Crystal  System  Theory  Remark  Result
intermediate minimum on the reaction profile for Si–O scission by the F⁻ anion in the water-solvated SiO₂ model cluster SiF₃-OSiH₃  no further explicit waters, etchant at 1 mol/L, associative path; at this point: adduct  B3LYP-D4/C-PCM  -  Si–O(leaving group) distance 1.653 Å
intermediate of the gas-phase ligand exchange Rh(acac)(cod) + SiCl4 → Rh(cod)Cl + SiCl3OC(CH3)(CHC(CH3)(O))  singlet, with both the old and the new bonds; acac: acetylacetonate, cod: 1,5-cyclooctadiene  ωB97X-D3(BJ)  -  Si–O separation for the bond created by the reaction 1.68 Å; bond order (Mayer) of the Si–O bond formed on going from reactants to products 0.99
transition state 1 of the SiF₃-OSi(OH)₃ + HF₂⁻ reaction in water (Si–O scission, cluster model of SiO₂)  no further explicit waters, etchant at 1 mol/L, associative path; at this point: Si-F forms and H transfer  B3LYP-D4/C-PCM  -  Si–O(leaving group) distance 1.587 Å; magnitude of the imaginary frequency ν‡ 87 1/cm; forming Si–F bond distance 2.434 Å; angle θ between the incipient bond and the bond to the leaving group (LG) 82 deg
third transition state in the aqueous cleavage of the Si-O bond of Si(OH)3-OB(OH)2 (a cluster model of borosilicate glass) by HF with HCl  3 further explicit waters, etchant at 1 mol/L, its parts already together, associative path; at this point: Si-O breaks  B3LYP-D4/C-PCM  -  Si–O(leaving group) distance 2.234 Å; magnitude of the imaginary frequency ν‡ 121 1/cm
first transition state in the aqueous cleavage of the Si-O bond of Si(OH)3-OPO(OH)2 (a cluster model of phosphosilicate glass) by water (helped by NH3)  3 further explicit waters, etchant at 1 mol/L, associative path; at this point: Si-O forms and H transfer  B3LYP-D4/C-PCM  -  Si–O(leaving group) distance 1.699 Å; magnitude of the imaginary frequency ν‡ 693 1/cm; forming Si–O bond distance 1.861 Å; angle θ between the incipient bond and the bond to the leaving group (LG) 89 deg
the second intermediate in the aqueous cleavage of the Si-O bond of SiF3-OSiH3 (a cluster model of SiO2) by H3PO4  2 further explicit waters, etchant at 1 mol/L, associative path; at this point: adduct  B3LYP-D4/C-PCM  -  Si–O(leaving group) distance 1.741 Å
first intermediate of Si–O bond scission in Si(OH)₂F-OSi(OH)₃ (SiO₂ cluster model) by HF in water  1 further explicit water, etchant at 1 mol/L, associative path; at this point: adduct  B3LYP-D4/C-PCM  -  Si–O(leaving group) distance 1.675 Å
intermediate in the aqueous cleavage of the Si-O bond of Si(CH3)2-O in the ring Si(CH3)2O(SiH2O)3 (a cluster model of a low-k organosilicate) by OH⁻  3 further explicit waters, etchant at 1 mol/L, associative path; at this point: adduct  B3LYP-D4/C-PCM  -  Si–O(leaving group) distance 1.936 Å
the second transition state in the aqueous cleavage of the Si-O bond of Si(OH)F2-OSi(OH)3 (a cluster model of SiO2) by water (helped by NH3)  3 further explicit waters, etchant at 1 mol/L, associative path; at this point: Si-O breaks  B3LYP-D4/C-PCM  -  Si–O(leaving group) distance 2.562 Å; magnitude of the imaginary frequency ν‡ 53 1/cm
the intermediate in the aqueous cleavage of the Si-O bond of Si(CH3)2-O in the ring Si(CH3)2O(SiH2O) (a cluster model of a low-k organosilicate) by HF2⁻  3 further explicit waters, etchant at 1 mol/L, associative path; at this point: adduct  B3LYP-D4/C-PCM  -  Si–O(leaving group) distance 1.746 Å; length of the new Si-F bond 1.794 Å; ∠(new ligand–central atom–leaving group) 87 deg
second transition state in the aqueous cleavage of the Si-O bond of Si(OH)3-OH by acid hydrolysis with H3O⁺  1 further explicit water, etchant at 1 mol/L, associative path; at this point: Si-O breaks and H transfer  B3LYP-D4/C-PCM  -  Si–O(leaving group) distance 2.333 Å; magnitude of the imaginary frequency ν‡ 148 1/cm
intermediate in the aqueous cleavage of the Si-O bond of Si(OSiH3)2(O⁻)-OSiH3 (a cluster model of SiO2 in an alkali) by F⁻  3 further explicit waters, etchant at 1 mol/L, associative path; at this point: adduct  B3LYP-D4/C-PCM  continuum solvation is poor at so high a charge  Si–O(leaving group) distance 1.835 Å; length of the new Si-F bond 1.752 Å; ∠(new ligand–central atom–leaving group) 171 deg